Simulation summary

When Pb₄SSe₂Te [#10] is calculated with HSE, the calculated largest eigenvalue gap in the neighborhood of the Fermi level is 0.633 eV and the calculated E_LUMO − E_HOMO is 0.633 eV.
When an Ir-on-Co substitution in Sr₃CoC₃N₃ [#176] (1/4 substitution) is calculated with TM, the calculated largest eigenvalue gap in the neighborhood of the Fermi level is 1.026 eV and the calculated E_LUMO − E_HOMO is 1.026 eV.
When neutral Mg on the Zn site (site 2 of 2) in magnesium mercury zinc sulfide MgHg₂Zn₂S₅ [#160] (supercell of 30 atoms) is calculated with WC, the calculated largest eigenvalue gap in the neighborhood of the Fermi level is 0.846 eV and the calculated E_LUMO − E_HOMO is 0.846 eV.
When a S-on-O substitution (4-fold site) in magnesium copper vanadium oxide MgCuVO₄ [#63] (1/16 substitution) is calculated with HSE, the calculated largest eigenvalue gap in the neighborhood of the Fermi level is 2.262 eV and the calculated E_LUMO − E_HOMO is 2.262 eV.
When Mg4STe3 [Pmm2] is calculated with HSE, the calculated largest eigenvalue gap in the neighborhood of the Fermi level is 2.627 eV and the calculated E_LUMO − E_HOMO is 2.627 eV.
When LaGe₂TaO₈ [#82] is calculated with HISS, the calculated largest eigenvalue gap in the neighborhood of the Fermi level is 5.673 eV and the calculated E_LUMO − E_HOMO is 5.673 eV.
When the sodium zirconium vanadium fluoride NaZr₂VF₁₁ [#12] is calculated with GGA-PBEsol, the calculated largest eigenvalue gap in the neighborhood of the Fermi level is 5.179 eV and the calculated E_LUMO − E_HOMO is 0.906 eV.
When a neutral Sr vacancy in SrB2PbO6 [R-3] (40-atom cell) is calculated with vdW-DF-cx, the calculated largest eigenvalue gap in the neighborhood of the Fermi level is 1.903 eV and the calculated E_LUMO − E_HOMO is 0.000 eV.
When a neutral Cd self-interstitial in Cd₄OF₆ [#137] (supercell of 44 atoms) is calculated with r²SCAN, the calculated largest eigenvalue gap in the neighborhood of the Fermi level is 1.942 eV and the calculated E_LUMO − E_HOMO is 0.369 eV.
We ran GGA-PBEsol on a neutral Si monovacancy in Zn₂GeSi₂O₈ [#2] (supercell of 26 atoms) (remark: doubtful: it relaxed to a cell whose proportions differ from the given one's by over 8%) and found that its calculated largest eigenvalue gap in the neighborhood of the Fermi level is 2.499 eV and its calculated E_LUMO − E_HOMO is 0.000 eV.
When O substituting for Cl (site 2 of 3) in MoSCl3 [P-1] (1 in 24) is calculated with HSE06+D3(BJ), the calculated largest eigenvalue gap in the neighborhood of the Fermi level is 2.063 eV, the calculated E_LUMO − E_HOMO is 2.063 eV, the total spin magnetic moment of the cell is 7 Bohr magnetons and the maximum local spin moment is 0.801 Bohr magnetons.
When a neutral Sr self-interstitial in barium strontium scandium oxide BaSr₂Sc₂O₆ [#139] (supercell of 33 atoms) is calculated with r²SCAN, the calculated largest eigenvalue gap in the neighborhood of the Fermi level is 2.299 eV and the calculated E_LUMO − E_HOMO is 0.000 eV.